r2SCAN+D4 predicts that AuOBr (space group #14) has a ⁷⁹Br NQR frequency of 267.3 MHz.